Calculated properties

| formula | case | theory | remark | lg(r_net / s⁻¹) per site, competing pathways excluded, T = 150 °C | lg(r_net / s⁻¹) per site, competing pathways excluded, T = 250 °C | lg(r_net / s⁻¹) per site, competing pathways excluded, T = 350 °C |
|---|---|---|---|---|---|---|
| clean (110) facet of Mo | reaction Mo(CO)6 → Mo(CO)5* + CO* at a full inhibitor layer of 2,2,6,6-tetramethyl-3,5-heptanedione (enol) (bound by Hthd → C11H19O2* + ½ H2; 1.3 per nm²), 1.54 nm² cell, gas at 10 Pa | transition-state theory on r²SCAN+rVV10 | not checked against measurements; from a constrained structure, not a true saddle; the rate leaves out the wait in a deeper state, so may be far too fast; the top may be a constrained point on the way into the layer; with estimated vibrations | 2.7 | 1.6 | 0.9 |